Calculated properties

[GW (G0W0 from PBE)] 1T-HfS2 [P-3m1]: computed band gap = 1.72 eV [experiment: band gap 1.96 eV]
[HSEsol] TiGeO4 [Cmmm, #65], +1% biaxial strain in the (010) plane, other dimensions held: computed band gap = 2.73 eV